gas-phase dissociation InMeF⁻ → InF + CH3⁻ | ωB97M-V//ωB97X-D3(BJ) (remark: not checked against measurements) | dissociation energy (T = 0 K): 2.37 eV
CH3NH2(ads) → CH2NH2(ads) + H(ads) on IrAl(110) with mixed Al/Ir termination | r2SCAN+rVV10//rev-vdW-DF2 (remark: not checked against measurements) | energy of reaction with all species adsorbed separately: -0.19 eV
RhH(PF3)4* + H* → Rh(PF3)4* + H2* on RhAl(110) (Al/Rh termination) | rev-vdW-DF2 (remark: this method missed its lab check; the barrier may be too low, as DFT didn't follow the whole path) | energy barrier measured from the isolated adsorbed reactants: 0.71 eV
cyclo[C(CHCH3)CHCHCHCH] surface species on ruthenium (0001) | RPBE//rev-vdW-DF2 (remark: the same calculation in rev-vdW-DF2 missed its lab check) | E_ads (negative if bound): -1.74 eV | formation energy (reference species: CH4(g), H2(g)): 7.29 eV
free pair of neutral copper and osmium atoms, collision treated classically, repulsive wall only, lowest state found, as a function of relative translational energy | scalar-relativistic LDA (remark: not checked against measurements) | transport cross-section σ_tr at E = 100 eV: 4.16 Å² | transport cross-section σ_tr at E = 300 eV: 2.74 Å² | transport cross-section σ_tr at E = 1000 eV: 1.60 Å² | transport cross-section σ_tr at E = 3000 eV: 0.906 Å²
one added water molecule (whole or as two hydroxyls) in amorphous Ga-Zn oxide (Ga:Zn = 2:1), at a site beside a void where it rests at charge 0 as two hydroxyls, with O bonded to Zn at 1.99 Å, Zn at 2.00 Å, Zn at 2.18 Å, and O bonded to Zn at 2.01 Å, Zn at 2.04 Å, Ga at 2.12 Å, Fermi level at the conduction band minimum, against water vapour | HISS (remark: a learned potential made the glass; not checked against measurements, and a related check on crystals missed; without dispersion; one site in one model) | E_f (q = 0): -1.53 eV
InGaZnO4 quenched into the amorphous state at 270 K ps⁻¹, O atom (of a hydroxyl; neighbours Ga at 1.86 Å (which has 4 O), In at 2.20 Å (5 O); H at 0.967 Å; 0.97 Å from the defect) at interstitial H (charge -1; as a hydroxyl; nearest metals Ga at 2.5 Å, In at 2.7 Å, Zn at 3.0 Å, In at 3.4 Å and In at 3.5 Å) | LAK ΔSCF on r2SCAN geometries (remark: a learned potential made the glass; it may ionize in a larger cell; metals trap two of the electrons, and in HSE06 such forms are almost never as stable as charge +1; without the cell's charged background, about 0.2 eV higher per unit of positive charge) | ΔE_B(O 1s) with respect to the pristine-film O average: 2.25 eV
C/O co-substituted wurtzite-type Al0.75Sc0.25N with anion fractions x_C = 4.17% and x_O = 4.17%, zero external stress, random alloy modelled by one Al36Sc12C2N44O2 SQS | r2SCAN+rVV10 (remark: this method missed its lab check) | k_t²: 17.5 %
gas-phase dissociative electron attachment e⁻ + SnMe3(OSiH3) → SnMe3 + SiH3O⁻ | PBE0-D3(BJ)//ωB97X-D3(BJ) (remark: not checked against measurements) | 0 K thermochemical threshold energy: 1.16 eV
Rh in #225, (111)[11-2] shear with a fixed superimposed hydrostatic pressure of 8 GPa, other stresses relaxed to their hydrostatic values, stress and strain in excess of the hydrostatic preload | DFT-r2SCAN | smallest rhodium–rhodium separation at maximum stress between atoms that were neighbours at zero strain: 2.62 Å | maximum Rh-Rh distance at maximum stress among pairs that are neighbors at zero strain: 2.86 Å
a-GeS2, one He atom, at one supercell's bottleneck, with a closest He–S contact of 2.69 Å and its centre 2.49 Å from the nearest atom of the empty host | rev-vdW-DF2 on r2SCAN+rVV10 geometries (remark: not checked against measurements; a learned potential made the glass) | permeation energy barrier ΔE_perm (top of the easiest pathway through the glass, with the free gas as zero): 0.27 eV | percolation barrier for diffusion through the glass, measured from the deepest site: 0.31 eV
Si (Fd-3m) with Tl on 3.12% of the Si sites (1.5×10²¹ cm⁻³), periodic array of neutral dopants, at the undoped r2SCAN lattice, no spin-orbit coupling | DFT-r2SCAN (remark: not checked against measurements) | ratio of free-hole concentration to dopant concentration: 1
gaseous aluminium tribromide (AlBr3), Al atom (bonded to 3 Br), free molecule | r2SCAN+rVV10 | d(Al–Br): 2.22 Å
BaIn in Cmcm, r2SCAN structure, axes c < a < b | PBEsol + Boltzmann transport with a constant mean free path (remark: not checked against measurements) | Δρ_⊥/ρ_0 (orbital, averaged over three axes, Bλ = 100 T·nm): 3.5 % | Δρ_⊥/ρ_0 (orbital, averaged over three axes, Bλ = 1000 T·nm): 98 % | longitudinal Lorentz-force magnetoresistance Δρ/ρ_0 (three-axis mean, B × mean free path = 100 T nm): 1.4 % | longitudinal Lorentz-force magnetoresistance Δρ/ρ_0 (three-axis mean, B × mean free path = 1000 T nm): 19 %
gas-phase reaction Si(nBu)F3 → SiHF3 + C4H8, C4H8: 1-butene | ωB97M-V//PBE0-D3(BJ) (remark: not checked against measurements) | heat of reaction at 298 K (ΔH, negative if exothermic): 137.0 kJ/mol | free energy change ΔG for the reaction at 298 K, 1 bar: 89 kJ/mol | free energy change ΔG for the reaction at 500 K, 1 bar: 53 kJ/mol | free energy change ΔG for the reaction at 700 K, 1 bar: 18 kJ/mol
[Zn(NH2OH)(H2O)5]²⁺ dissolved in water, octahedral, singlet, ligand bound by 1 amine N, protonated at O on N; ligand, in any protonation state: hydroxylamine | B3LYP-D4/C-PCM with no outer waters (remark: a structure keeps a stray imaginary mode) | harmonic wavenumber of the highest-frequency mode: 3825 cm⁻¹
otherwise H-terminated Si(001)-(2×1) with nonrebonded SB steps, reaction SiH2Cl* + H* → SiH2* + HCl(g) (elimination from an adsorbed fragment; the group's Cl leaves with the other site's H) at two neighbouring atoms of a step's edge (Si-SiH2Cl and Si-H), periodic surface cell, 4.73 nm² | r2SCAN+rVV10 (remark: not checked against measurements; a lower path may exist; the path's product lies well above the lowest) | reverse activation energy from the adsorbed products: 0.03 eV | overall reaction barrier, maximum energy rise from any state to a subsequent state, including product desorption: 3.33 eV
Si0.5Ge0.5(100)-(2×1), one H per dimer atom, with 3.3 H per nm² then replaced by F, removal of one surface atom as SiF(g), 1.23 nm^2 surface supercell | HSE06//r2SCAN+rVV10 (remark: not checked against measurements; an upper bound; one random arrangement of the alloy) | E_rem, lowest value among the sites found, any ligands sourced from the surface: 5.52 eV
reaction Ni(CH2CHCH2)(Cp)* → Ni(CH2CHCH2)* + (Cp)* on Ni/Si-terminated NiSi(111) precovered with 2.6 Si per nm², cell cross-section 1.16 nm^2 | harmonic transition-state theory on optB88-vdW//rev-vdW-DF2 (remark: the same calculation in rev-vdW-DF2 missed its lab check on clean surfaces' barriers; DFT didn't follow the whole path; may be too fast, as any rise to the separated fragments isn't counted) | log10 of the forward rate constant in s⁻¹ at 200 °C: 6.5 | log10 of the forward rate constant in s⁻¹ at 300 °C: 7.7 | log10 of the forward rate constant in s⁻¹ at 400 °C: 8.6 | log10 of the reaction probability per gas-surface collision at 300 °C: 0.0
clean Mo(110) vs. SiOCH modelled as methylated a-SiO2 with 2.8 Si-CH3/nm² and 1.4 OH/nm², initial uptake of tetrakis(dimethylamido)molybdenum with no inhibitor, under 10 Pa of precursor | transition-state theory on rev-vdW-DF2//r2SCAN+rVV10 (no better than guessing on published processes) (remark: this method missed its lab check on sticking probabilities; first steps on ideal surfaces, not a film's selectivity; one patch of a glass that a learned potential made; the slab may have a lower form; this approach missed its lab check on selectivity; uptake on Mo(110) may be too high) | log10(R_Mo(110)/R_SiOCH) for uptake at 150 °C: 0.0 | log10(R_Mo(110)/R_SiOCH) for uptake at 250 °C: 0.2 | log10(R_Mo(110)/R_SiOCH) for uptake at 350 °C: 0.9
amorphous Ga-Zn oxide (Ga:Zn = 1:5), Zn atom (bonded to 4 O; to 3 O without the defect; 3.25 Å from the defect) at an O vacancy (charge +2; the missing O was bonded to 4 Zn; nearest metals Zn at 1.9 Å, Zn at 2.4 Å, Zn at 2.7 Å, Zn at 2.8 Å and Ga at 3.1 Å) | DFT-r2SCAN (remark: such values missed their lab check; a learned potential made the glass; includes a lasting rearrangement of the glass) | nuclear quadrupole coupling constant C_Q of ⁶⁷Zn: 18.8 MHz | η_Q: 0.63
nickel at the coincidence-lattice interface of rhodium (111) with the (0001) face of β-phase Si3N4, substitutional on Rh (3.3 Å from the interface plane, one solute per 1.56 nm²), 25:3 commensurate cells, misorientation 30°, Si3N4 strains 2% and 2% | DFT-r2SCAN (remark: not checked against measurements; an idealized interface, with no sites tried inside the Si3N4) | E_seg relative to a substitutional site in bulk Rh (negative if bound): -0.17 eV
rutile-type TiO2 with 1 La and 1 V substituted on the Ti sublattice per 8-formula-unit cell, most stable of the configurations tested, unstressed P1 structure, axes as in ideal rutile with a ≤ b | r2SCAN+rVV10 (remark: this method missed its lab check; the rutile cell is partly reconstructed; the cell is polar, so this may be a frozen ferroelectric's response; undoped rutile TiO2 comes out much too soft) | a-axis soft-mode frequency: 244 cm⁻¹ | soft TO mode frequency for E ∥ b: 66 cm⁻¹ | soft phonon frequency for polarization along c: 109 cm⁻¹ | relative weight of the soft mode in the phonon part of the permittivity (E ∥ a): 0.12 | soft-mode fraction of the ionic dielectric constant along b: 0.13 | soft-mode fraction of the ionic dielectric constant along c: 0.27
molecular O2 trapped interstitially in an amorphous In/Ga/Zn oxide, In:Ga:Zn = 2:1:1, at the edge of a void, where it stays an S = 1 O2 molecule at net charge 0, one O with no metal neighbor and the other attached to Zn at 2.49 Å | DD-PBE0 (remark: a learned potential made the glass; not checked against measurements, and a related check on crystals missed; one site in one model) | transition level ε(0/-2) measured down from the CBM: 0.79 eV | transition level ε(0/-1) measured down from the CBM: 0.99 eV | transition level ε(-1/-2) measured down from the CBM: 0.59 eV
TiAl3 in #139, magnesium-on-aluminum substitution, energetically preferred inequivalent site, rich-limit μ set by the bulk elements or by vacancies forming spontaneously, secondary compounds excluded | RPBE on r2SCAN geometries (remark: not checked against measurements) | solution energy of Mg under Ti-rich conditions, relative to bulk Mg: 0.44 eV | solution energy of Mg under Al-rich conditions, relative to bulk Mg: 0.96 eV
an isolated pair of neutral Li and B atoms, lowest electronic state found, relative to the separate atoms | scalar-relativistic PBE0 (remark: not checked against measurements) | interaction potential at an internuclear distance of 1.2 Å: 3.481 eV | interaction potential at an internuclear distance of 1.3 Å: 2.025 eV | interaction potential at an internuclear distance of 1.4 Å: 0.957 eV | interaction potential at an internuclear distance of 1.5 Å: 0.204 eV | interaction potential at an internuclear distance of 1.6 Å: -0.303 eV | interaction potential at an internuclear distance of 1.8 Å: -0.983 eV
reaction MoF6(g) + 7 SiH2I2(g) → MoSi2(s) + 3/2 SiF4(g) + 7/2 SiI4(g) + 7 H2(g) | ωB97M-V with measured sublimation enthalpies and rev-vdW-DF2's formation energy of the solid (remark: this method missed its lab check) | enthalpy of reaction at 298 K: -10.18 eV
B in-diffusion at Al-terminated Al3Ta(110), boron at 1.4 atoms per nm², moving from its lowest energy minimum at depths up to 2.15 Å to its lowest at depths of 2.15 to 5 Å | RPBE on rescaled rev-vdW-DF2 geometries (remark: not checked against measurements) | overall activation energy (no ZPE): 2.64 eV
In2O3 (Ia-3) at a substitutional Cl doping level of 1.9×10²¹/cm³ (4.17% of O positions), periodic dopants in charge state q = 0, undoped lattice parameters from r2SCAN, w/o SOC | TASK on r2SCAN geometries (remark: not checked against measurements) | doped-to-undoped band velocity ratio at the Fermi surface, corrected for supercell band folding: 0.99 | unfolded spectral weight at the Fermi level: 95 % | Cl-projected weight of the band at E_F: 1.8 % | Fermi-surface band character from the original atom on the dopant site, before substitution: 1.9 %
gas-phase dissociative ionization e⁻ + MoO2Cl(OiPr) → MoO2Cl⁺ + OiPr + 2 e⁻ | ωB97M-V//ωB97X-D3(BJ) (remark: not checked against measurements) | 0 K thermochemical threshold energy: 13.63 eV
monoclinic (P21/c) ZrO2 with Ge on 6.25% of the cation sites, clamped to the polar phase's (001) plane at -2% biaxial strain, in its own lowest orientation, one quasi-random Zr30Ge2O64 cell | DFT-r2SCAN (remark: not checked against measurements) | mean strain-clamped static permittivity, electronic plus ionic: 19.6 | zero-frequency out-of-plane permittivity, strain-clamped, with the long axis along the film normal and an in-plane twofold axis: 16.5 | ⟨ε_∞⟩: 4.85 | smallest principal static relative permittivity, strain-clamped: 16.3 | intermediate principal clamped static permittivity ε^S: 21.0 | highest principal static relative permittivity at constant strain: 21.4
clean (111) facet of Cu, tetrakis(tert-butoxo)hafnium adsorbed on a full inhibitor layer of acetylacetone (enol) (bound by Hacac → C5H7O2* + ½ H2; 2.7 per nm²), less one molecule per cell,, simulation cell cross-section 1.48 nm² | transition-state theory on rev-vdW-DF2//r2SCAN+rVV10 (remark: not checked against measurements; the inhibitors move aside, over an unknown barrier; with estimated vibrations) | log10 of the rate constant for non-dissociative desorption in s⁻¹ at 150 °C: 11.5